Calculated properties

When V_O+SH near the interface of amorphous SiO2 on amorphous InGaZnO4 (within non-crystalline InGaZnO4, 1.3 Å from interface no. 1) is calculated with HISS (remark: one site in one model; a lower structure may be missing; the passivant doesn't stay bonded at the defect; includes a wider rearrangement of the stack; not checked against measurements), the binding energy (positive if bound) relative to a free SH radical (charge +2 before and after) is 1.41 eV.

When Cu on the Si site in Si2CN4 [Aea2] is calculated with DFT (r2SCAN), the distance from the Cu atom to its nearest neighbour, N (charge -1) is 1.89 Å, the displacement of the Cu atom from the lattice site (charge -1) is 0.25 Å, the distance from the Cu atom to its nearest neighbour, N (charge -2) is 1.92 Å, the displacement of the Cu atom from the lattice site (charge -2) is 0.27 Å, the distance from the Cu atom to its nearest neighbour, N (charge -3) is 1.91 Å and the displacement of the Cu atom from the lattice site (charge -3) is 0.28 Å.